DFT results

| formula | symmetry | system | method | remark | result |
|---|---|---|---|---|---|
| Co-Al compound CoAl5 | I4/mcm | Fe dopant on a Co site (Fe_Co), 1 in 4 | r2SCAN | - | density of states within about 0.4 eV of the Fermi energy 0.349 states/eV per atom |
| Zr-Ta-Ir compound ZrTaIr2 | P4/mmm | neutral Ir-on-Zr antisite (Ir_Zr), 32-atom cell, from the pure elements | r2SCAN | - | formation energy E_f 0.5 eV |
| V-Pd compound V2Pd | P4/nmm | (1 0 0) face, 4.4 Å film | PET-OMat-S (machine-learned potential) | - | specific surface energy 2.1 J/m2 |
| HfZr5Au2N2 | I4/mmm | - | MS-PBEl | - | ΔE_f -1.0 eV atom⁻¹ |
| NaScBi2O6 | R3 | neutral O interstitial, 30-atom cell, from the pure elements | LDA | doubtful: it includes the strain energy of another functional's geometry | formation energy E_f 0.2 eV |
| cubic perovskite STO | - | Se dopant on a Ti site (Se_Ti), 1 in 8 | r2SCAN | - | cell length a 3.920 angstrom; change in average atomic volume 0.999 % |
| Ag3AuSe2 | R32 | Zn substituting for Au, 1 in 4 | PET-MAD-S 1.6 (machine-learned potential) | - | substitution energy E_sub -0.2 eV |
| Rh3Te8 (rhodium telluride) | R-3 | Se dopant on a Te site (Se_Te) (4-fold site), 1 in 24 | r2SCAN+rVV10 | - | density of states within about 0.4 eV of the Fermi energy 0.323 states/eV per atom |
| Nb9Bi2S16 | Cm | middle pair | HSE06+D3(BJ) | - | density of states within about 0.4 eV of the Fermi energy 0.410 states/eV per atom |
| Y4Ga2N (yttrium gallium nitride) | I4/mmm | - | PET-OMat-S (machine-learned potential) | - | incompressibility 72 GPa |
| ordered In0.8Ga0.2P0.8As0.2 | I-4m2 | - | PBEsol | - | average electron effective mass 0.04 mₑ |
| AlB2-type vanadium diboride(10-11) slab | - | 7.8 Å film | mBEEF | - | density of states within about 0.2 eV of the Fermi energy 0.317 states/eV per atom |
| BiCu2LaO2Se2 | P4mm | Cd dopant on a Bi site (Cd_Bi), 1 in 4 | PBEsol | - | computed largest E_g near the Fermi energy 0.820 eV; computed energy gap between occupied and unoccupied states 0.000 eV |
| Y-Fe-Ga compound Y2FeGa6 | - | film, in (111) orientation,, about 15 Å thick (on the ordered crystal's own axes), with In for the outermost Ga | HSE06 | - | computed band gap 0.0 eV |
| SrSnS3 | R-3 | - | MACE-MPA-0+D3(BJ) (machine-learned potential) | without LO-TO splitting | maximum zone-center phonon frequency (no LO-TO splitting) 323 1/cm |
| Hf5C4N(1 1 0) slab | C2/m | 12.3 Å film | r2SCAN | - | density of states within about 0.2 eV of the Fermi energy 0.238 states/eV per atom |